Relaxed structures from a DFT study of interstitial Cu at the P core of the 30° Shockley partial in InP (F-43m)

They can include metastable forms and reference structures, such as a clean host or a free molecule. Learned potentials proposed many of the starting structures, and made any amorphous part.

The defect in the perfect supercell (CuIn288P288), relaxed in r2SCAN:
577
Lattice="21.7031 -20.4618 0 21.7031 20.4618 0 0 0 16.707" pbc="T T T"
P 21.701 -17.905 0
In 24.114 -17.054 0
P 16.88 -14.491 0
P 24.112 -14.496 0
In 19.292 -13.64 0
In 26.523 -13.648 0.001
P 12.057 -11.08 0
P 19.29 -11.083 0
P 26.519 -11.088 0.001
In 14.468 -10.228 0
In 21.7 -10.232 0.001
In 28.928 -10.246 0.006
P 14.468 -7.671 0
P 21.699 -7.674 0
P 28.914 -7.684 0.002
In 9.647 -6.819 0
In 16.879 -6.819 0
In 24.107 -6.822 0.002
P 9.646 -4.261 0
P 16.879 -4.262 0
P 24.107 -4.264 0.001
P 38.577 -4.267 0.001
In 4.824 -3.41 0
In 12.057 -3.409 0
In 19.289 -3.41 0.001
In 26.51 -3.404 0.005
P 4.823 -0.852 0
P 12.057 -0.851 0
P 19.291 -0.852 0
P 26.522 -0.85 0
P 40.993 -0.853 0
P 33.763 -0.826 0.002
In 0.002 0 0
In 7.235 0 0
In 14.468 0 0
In 21.701 0.001 0.001
In 28.926 0.013 0.006
In 36.183 0.015 0.006
P 7.234 2.559 0
P 14.469 2.559 0
P 21.703 2.558 0
P 28.936 2.565 0.001
P 36.173 2.567 0.001
In 9.646 3.409 0
In 16.881 3.408 0
In 24.113 3.412 0
In 31.347 3.418 0.001
In 38.587 3.416 0.001
P 9.646 5.97 0
P 16.883 5.966 0
P 24.116 5.968 0
P 31.349 5.972 0
In 19.295 6.818 -0.001
In 26.526 6.823 0
In 33.761 6.826 0.001
P 12.06 9.387 0.001
P 19.296 9.376 0
P 26.528 9.379 0
In 14.481 10.216 0.002
In 21.708 10.229 0
In 28.939 10.233 0
P 14.485 12.778 0.016
P 21.707 12.787 0
P 28.939 12.79 0
In 16.899 13.637 0.003
In 24.119 13.641 0
P 24.115 16.199 0
In 31.316 -6.868 0.056
In 33.795 -3.363 0.057
In 20.499 -17.05 2.089
P 20.496 -14.494 2.089
P 27.73 -14.496 2.089
In 15.675 -13.638 2.089
In 22.907 -13.643 2.089
P 15.674 -11.081 2.089
P 22.905 -11.085 2.089
P 30.141 -11.088 2.091
In 10.852 -10.228 2.089
In 18.084 -10.229 2.089
In 25.315 -10.235 2.091
P 10.851 -7.671 2.088
P 18.084 -7.672 2.089
P 25.312 -7.676 2.09
P 32.565 -7.685 2.108
In 13.262 -6.819 2.089
In 20.494 -6.821 2.089
In 27.718 -6.826 2.099
In 34.974 -6.826 2.095
P 6.029 -4.262 2.088
P 13.263 -4.261 2.089
P 20.495 -4.263 2.089
P 27.734 -4.268 2.08
P 34.981 -4.27 2.109
In 8.441 -3.41 2.088
In 15.674 -3.409 2.089
In 22.903 -3.409 2.091
In 30.135 -3.403 2.101
In 37.392 -3.403 2.096
P 1.205 -0.853 2.088
P 8.44 -0.852 2.088
P 15.674 -0.852 2.088
P 22.907 -0.853 2.089
P 30.148 -0.851 2.081
P 37.38 -0.849 2.091
In 3.618 -0.001 2.088
In 10.851 0 2.088
In 18.085 -0.001 2.089
In 25.315 0.003 2.091
In 32.555 0.015 2.099
In 39.795 0.004 2.09
P 3.616 2.557 2.089
P 10.851 2.558 2.088
P 18.086 2.557 2.088
P 25.32 2.558 2.088
P 32.555 2.566 2.09
P 39.789 2.56 2.089
In 6.028 3.407 2.089
In 13.262 3.41 2.087
In 20.497 3.409 2.088
In 27.729 3.415 2.091
In 34.968 3.418 2.091
P 13.263 5.97 2.086
P 20.499 5.967 2.088
P 27.732 5.97 2.089
P 34.966 5.973 2.089
In 8.438 6.813 2.09
In 15.678 6.814 2.089
In 22.91 6.82 2.088
In 30.143 6.824 2.089
P 15.68 9.373 2.092
P 22.911 9.377 2.088
P 30.144 9.38 2.088
In 10.85 10.215 2.096
In 18.093 10.226 2.089
In 25.323 10.231 2.089
P 18.093 12.785 2.092
P 25.322 12.788 2.088
In 20.505 13.641 2.089
In 27.733 13.642 2.088
P 20.496 16.198 2.087
In 22.91 17.052 2.087
P 21.703 -17.904 4.177
In 24.114 -17.053 4.177
P 16.879 -14.492 4.177
P 24.113 -14.495 4.177
In 19.291 -13.64 4.177
In 26.523 -13.646 4.178
P 12.057 -11.081 4.177
P 19.289 -11.083 4.177
P 26.523 -11.087 4.178
In 14.468 -10.229 4.177
In 21.7 -10.232 4.178
In 28.932 -10.239 4.179
P 14.467 -7.672 4.177
P 21.699 -7.674 4.178
P 28.934 -7.679 4.178
In 9.646 -6.819 4.177
In 16.878 -6.819 4.177
In 24.108 -6.822 4.179
In 31.342 -6.827 4.187
P 9.645 -4.262 4.177
P 16.88 -4.262 4.178
P 24.117 -4.264 4.175
P 31.355 -4.268 4.173
P 38.59 -4.265 4.18
In 4.824 -3.411 4.176
In 12.056 -3.41 4.177
In 19.29 -3.41 4.178
In 26.526 -3.41 4.176
In 33.762 -3.403 4.187
P 4.822 -0.853 4.177
P 12.056 -0.852 4.177
P 19.291 -0.853 4.177
P 26.527 -0.854 4.175
P 40.996 -0.852 4.177
P 33.763 -0.849 4.178
In 0.003 0.001 4.177
In 7.234 -0.002 4.177
In 14.467 0 4.176
In 21.701 0 4.178
In 28.936 -0.001 4.178
In 36.176 0.007 4.18
P 7.233 2.556 4.177
P 14.468 2.558 4.176
P 21.703 2.557 4.177
P 28.939 2.555 4.175
P 36.173 2.561 4.178
In 9.645 3.406 4.177
In 16.88 3.407 4.177
In 24.113 3.41 4.177
In 31.347 3.417 4.179
In 38.585 3.414 4.178
P 9.645 5.965 4.177
P 16.882 5.965 4.177
P 24.116 5.967 4.176
P 31.349 5.971 4.177
In 12.057 6.812 4.178
In 19.294 6.818 4.176
In 26.526 6.821 4.178
In 33.76 6.825 4.178
P 12.06 9.372 4.179
P 19.295 9.376 4.177
P 26.527 9.378 4.177
In 14.472 10.224 4.178
In 21.707 10.229 4.176
In 28.938 10.233 4.177
P 14.474 12.784 4.179
P 21.706 12.787 4.177
P 28.938 12.79 4.177
In 16.887 13.64 4.178
In 24.118 13.641 4.177
P 24.115 16.199 4.176
In 19.299 17.053 4.178
In 20.498 -17.051 6.265
P 20.496 -14.494 6.265
P 27.73 -14.496 6.266
In 15.674 -13.638 6.266
In 22.907 -13.643 6.265
P 15.673 -11.082 6.265
P 22.906 -11.085 6.265
P 30.142 -11.088 6.265
In 10.851 -10.228 6.265
In 18.084 -10.23 6.265
In 25.316 -10.234 6.265
P 10.851 -7.671 6.265
P 18.083 -7.672 6.265
P 25.316 -7.676 6.265
P 32.559 -7.679 6.264
In 13.262 -6.819 6.265
In 20.493 -6.821 6.266
In 27.724 -6.824 6.264
In 34.969 -6.823 6.263
P 6.028 -4.263 6.265
P 13.262 -4.262 6.265
P 20.5 -4.263 6.265
P 27.733 -4.266 6.265
P 34.972 -4.265 6.264
In 8.44 -3.411 6.265
In 15.673 -3.409 6.265
In 22.91 -3.41 6.265
In 30.14 -3.409 6.265
In 37.384 -3.407 6.265
P 1.206 -0.853 6.265
P 8.439 -0.853 6.265
P 15.673 -0.852 6.265
P 22.91 -0.853 6.265
P 30.146 -0.855 6.265
P 37.38 -0.851 6.265
In 3.618 -0.001 6.265
In 10.851 -0.002 6.265
In 18.084 -0.002 6.265
In 25.319 0 6.265
In 32.554 0.007 6.265
In 39.793 0.003 6.265
P 3.616 2.557 6.265
P 10.851 2.556 6.265
P 18.086 2.556 6.265
P 25.321 2.556 6.265
P 32.555 2.561 6.265
P 39.789 2.559 6.265
In 6.027 3.407 6.266
In 13.263 3.405 6.265
In 20.497 3.409 6.265
In 27.732 3.409 6.265
In 34.967 3.416 6.266
P 13.264 5.964 6.265
P 20.499 5.966 6.264
P 27.733 5.966 6.265
P 34.966 5.971 6.266
In 8.438 6.814 6.265
In 15.676 6.815 6.265
In 22.91 6.82 6.264
In 30.142 6.824 6.265
P 15.678 9.374 6.264
P 22.911 9.377 6.264
P 30.143 9.38 6.265
In 10.85 10.222 6.264
In 18.09 10.227 6.265
In 25.322 10.231 6.265
P 18.09 12.786 6.265
P 25.322 12.789 6.265
In 20.503 13.64 6.265
In 27.733 13.642 6.265
P 20.502 16.198 6.265
In 22.913 17.052 6.265
In 31.342 -6.827 8.341
P 38.59 -4.265 8.349
In 33.762 -3.403 8.342
P 12.061 9.372 8.349
P 14.474 12.784 8.348
P 21.703 -17.904 8.354
In 24.114 -17.053 8.354
P 16.88 -14.492 8.354
P 24.112 -14.495 8.354
In 19.291 -13.64 8.354
In 26.523 -13.646 8.353
P 12.057 -11.081 8.354
P 19.289 -11.083 8.354
P 26.523 -11.087 8.353
In 14.468 -10.229 8.354
In 21.7 -10.232 8.353
In 28.932 -10.238 8.35
P 14.467 -7.672 8.354
P 21.699 -7.674 8.353
P 28.935 -7.678 8.351
In 9.646 -6.819 8.354
In 16.878 -6.819 8.354
In 24.108 -6.822 8.352
P 9.645 -4.262 8.354
P 16.879 -4.262 8.353
P 24.117 -4.264 8.355
P 31.355 -4.269 8.356
In 4.824 -3.411 8.354
In 12.056 -3.41 8.354
In 19.29 -3.41 8.352
In 26.527 -3.41 8.354
P 4.822 -0.853 8.354
P 12.056 -0.852 8.354
P 19.291 -0.853 8.353
P 26.527 -0.854 8.354
P 40.997 -0.853 8.353
P 33.763 -0.849 8.351
In 0.003 0.001 8.354
In 7.234 -0.002 8.354
In 14.467 0 8.354
In 21.701 0 8.352
In 28.936 -0.001 8.353
In 36.176 0.007 8.35
P 7.233 2.556 8.354
P 14.468 2.558 8.355
P 21.703 2.557 8.353
P 28.939 2.555 8.355
P 36.173 2.561 8.353
In 9.645 3.406 8.354
In 16.88 3.407 8.353
In 24.113 3.411 8.352
In 31.347 3.417 8.351
In 38.586 3.414 8.353
P 9.646 5.965 8.353
P 16.882 5.965 8.352
P 24.116 5.967 8.352
P 31.349 5.971 8.353
In 12.057 6.812 8.352
In 19.294 6.817 8.353
In 26.526 6.822 8.352
In 33.76 6.825 8.354
P 19.295 9.376 8.352
P 26.527 9.378 8.353
In 14.472 10.224 8.351
In 21.707 10.229 8.352
In 28.938 10.233 8.354
P 21.707 12.787 8.352
P 28.938 12.79 8.354
In 16.887 13.639 8.352
In 24.118 13.641 8.353
P 24.115 16.199 8.355
In 19.299 17.053 8.352
In 20.499 -17.05 10.442
P 20.496 -14.493 10.442
P 27.73 -14.496 10.442
In 15.675 -13.638 10.442
In 22.907 -13.643 10.442
P 15.673 -11.081 10.442
P 22.905 -11.085 10.442
P 30.141 -11.088 10.439
In 10.852 -10.228 10.442
In 18.084 -10.23 10.442
In 25.315 -10.235 10.44
P 10.851 -7.671 10.442
P 18.084 -7.672 10.442
P 25.313 -7.676 10.441
P 32.565 -7.685 10.421
In 13.262 -6.819 10.442
In 20.494 -6.821 10.442
In 27.718 -6.825 10.43
In 34.972 -6.826 10.431
P 6.029 -4.262 10.442
P 13.263 -4.261 10.442
P 20.495 -4.263 10.441
P 27.735 -4.267 10.449
P 34.981 -4.27 10.419
In 8.441 -3.41 10.442
In 15.673 -3.41 10.441
In 22.903 -3.409 10.439
In 30.137 -3.405 10.43
In 37.392 -3.403 10.432
P 1.205 -0.853 10.443
P 8.44 -0.852 10.442
P 15.674 -0.852 10.442
P 22.907 -0.853 10.441
P 30.148 -0.852 10.449
P 37.38 -0.849 10.439
In 3.618 -0.001 10.442
In 10.851 -0.001 10.443
In 18.085 -0.001 10.441
In 25.315 0.003 10.439
In 32.555 0.015 10.431
In 39.795 0.004 10.44
P 3.616 2.557 10.442
P 10.851 2.558 10.443
P 18.087 2.557 10.441
P 25.32 2.559 10.441
P 32.555 2.566 10.441
P 39.789 2.56 10.442
In 6.028 3.407 10.442
In 13.262 3.41 10.444
In 20.497 3.409 10.441
In 27.729 3.415 10.439
In 34.968 3.418 10.44
P 13.263 5.97 10.444
P 20.499 5.967 10.441
P 27.732 5.97 10.441
P 34.966 5.973 10.442
In 8.438 6.813 10.44
In 15.678 6.814 10.44
In 22.91 6.82 10.441
In 30.143 6.824 10.442
P 15.681 9.373 10.437
P 22.912 9.377 10.441
P 30.144 9.38 10.442
In 10.85 10.215 10.432
In 18.093 10.226 10.441
In 25.323 10.231 10.441
P 18.093 12.785 10.438
P 25.322 12.789 10.442
In 20.506 13.641 10.441
In 27.734 13.642 10.442
P 20.496 16.198 10.443
In 22.91 17.052 10.443
P 21.701 -17.905 12.531
In 24.114 -17.054 12.531
P 16.88 -14.491 12.531
P 24.112 -14.496 12.53
In 19.292 -13.64 12.53
In 26.523 -13.647 12.53
P 12.057 -11.08 12.53
P 19.29 -11.083 12.53
P 26.52 -11.088 12.53
In 14.468 -10.228 12.53
In 21.7 -10.232 12.53
In 28.929 -10.246 12.524
P 14.468 -7.671 12.53
P 21.699 -7.674 12.53
P 28.912 -7.684 12.527
In 31.314 -6.868 12.473
In 9.647 -6.819 12.53
In 16.878 -6.819 12.53
In 24.107 -6.822 12.529
P 9.646 -4.261 12.531
P 16.879 -4.262 12.53
P 24.107 -4.264 12.529
P 38.577 -4.267 12.528
In 4.824 -3.41 12.531
In 12.057 -3.409 12.53
In 19.289 -3.41 12.53
In 26.51 -3.404 12.524
In 33.795 -3.362 12.471
P 4.823 -0.852 12.531
P 12.057 -0.851 12.531
P 19.291 -0.853 12.53
P 26.522 -0.85 12.53
P 40.993 -0.853 12.53
P 33.762 -0.826 12.528
In 0.002 0 12.531
In 7.235 0 12.531
In 14.468 0 12.53
In 21.7 0.001 12.529
In 28.926 0.013 12.524
In 36.183 0.014 12.524
P 7.234 2.559 12.531
P 14.469 2.559 12.531
P 21.703 2.558 12.53
P 28.936 2.565 12.529
P 36.173 2.566 12.53
In 9.646 3.409 12.531
In 16.881 3.407 12.53
In 24.113 3.412 12.529
In 31.348 3.418 12.529
In 38.587 3.416 12.53
P 9.646 5.97 12.53
P 16.883 5.966 12.529
P 24.116 5.968 12.529
P 31.349 5.972 12.531
In 12.057 6.819 12.532
In 19.295 6.817 12.529
In 26.526 6.823 12.529
In 33.761 6.826 12.53
P 12.06 9.387 12.528
P 19.296 9.376 12.529
P 26.528 9.379 12.53
In 14.48 10.215 12.526
In 21.709 10.229 12.529
In 28.939 10.233 12.53
P 14.486 12.777 12.508
P 21.707 12.787 12.529
P 28.939 12.79 12.53
In 16.899 13.637 12.527
In 24.119 13.642 12.53
P 24.115 16.199 12.531
In 19.294 17.053 12.532
P 31.372 -4.279 12.566
In 20.497 -17.053 14.619
P 20.495 -14.495 14.619
P 27.733 -14.491 14.619
In 15.675 -13.637 14.619
In 22.906 -13.644 14.619
P 15.673 -11.081 14.619
P 22.905 -11.086 14.619
P 30.14 -11.075 14.618
In 10.852 -10.227 14.619
In 18.084 -10.23 14.619
In 25.314 -10.236 14.619
P 10.852 -7.671 14.619
P 18.084 -7.672 14.619
P 25.312 -7.677 14.619
P 32.556 -7.626 14.617
In 35.035 -6.868 14.615
In 13.263 -6.818 14.619
In 20.494 -6.82 14.619
In 27.717 -6.826 14.618
Cu 32.561 -5.112 14.623
P 6.029 -4.262 14.619
P 13.263 -4.261 14.619
P 20.494 -4.263 14.619
P 27.706 -4.27 14.618
P 34.925 -4.277 14.617
In 8.441 -3.409 14.619
In 15.674 -3.409 14.619
In 22.902 -3.409 14.618
In 30.076 -3.364 14.617
In 37.394 -3.404 14.618
P 1.206 -0.853 14.619
P 8.44 -0.851 14.619
P 15.674 -0.851 14.619
P 22.907 -0.852 14.618
P 37.368 -0.852 14.619
P 30.14 -0.826 14.618
In 3.619 0 14.619
In 10.852 0 14.619
In 18.085 0 14.619
In 25.314 0.005 14.618
In 32.554 0.014 14.618
In 39.791 -0.001 14.619
P 3.617 2.558 14.619
P 10.852 2.559 14.619
P 18.087 2.557 14.618
P 25.32 2.56 14.618
P 32.555 2.565 14.619
P 39.786 2.556 14.619
In 6.029 3.41 14.619
In 13.263 3.409 14.619
In 20.498 3.409 14.618
In 27.728 3.416 14.618
In 34.968 3.418 14.619
P 13.264 5.97 14.618
P 20.5 5.967 14.618
P 27.732 5.971 14.618
P 34.966 5.973 14.619
In 8.442 6.819 14.619
In 15.679 6.814 14.618
In 22.911 6.82 14.618
In 30.143 6.825 14.619
P 15.681 9.375 14.618
P 22.912 9.378 14.618
P 30.144 9.381 14.619
In 10.852 10.215 14.618
In 18.095 10.226 14.618
In 25.323 10.232 14.618
P 18.092 12.785 14.619
P 25.323 12.789 14.619
In 20.506 13.64 14.618
In 27.734 13.643 14.619
P 20.497 16.198 14.618
In 22.912 17.052 14.619
P 31.37 -4.278 16.67
In 12.057 6.819 16.705
In 19.294 17.053 16.705
